DFT results

According to r²SCAN, a P dopant on a Sn site in monoclinic IrSnSe [P2_1/c] (1 out of 12) has an energy of substitution of 0.69 eV.

According to MACE-MPA-0 (machine-learned potential), a Ru dopant on an Ir site in orthorhombic HfIrAl2 [Cmcm] (1 out of 8) has an energy of substitution of 0.86 eV.

According to r²SCAN, a (100) slab of tetragonal CaMgZn2Al [I-4m2] (8.4 Å slab) has a surface energy of 0.98 J/m2.

According to MACE-MPA-0 (machine-learned potential), orthorhombic Ag2Nb3Se6Te [Amm2] has a V/N of 23.1 Å3/atom.

According to LDA, a (010) slab of monoclinic Rb2ZnAsH [P2_1/m] (8.4 Å slab) has a conduction band minimum below the vacuum level of 1.64 eV.

According to GGA-PBEsol, a (100) slab of orthorhombic BaAgSi [Immm] (4.5 Å slab) has a surface energy of 0.77 J/m2.

According to mBEEF, a Pd dopant on a Rh site (8-fold site) in rhombohedral ScRh4Ga3 [R-3m] (1 out of 16) (remark: doubtful: it includes the strain energy of another functional's geometry) has an energy of substitution of 0.52 eV.

According to AM05, an Al dopant on a Zn site (site 2 of 2) in orthorhombic PtCu3Zn4 [Pmma] (1 out of 16) has a N(E) within ~0.4 eV of EF of 0.290 states/eV per atom.